Computed values

compound  space group  theory  E_f [eV/atom]
AsBGa₃PSb₂  No. 6  DFT-PBEsol  0.0
CdB2GeO6  R-3  DFT-r2SCAN  -2.2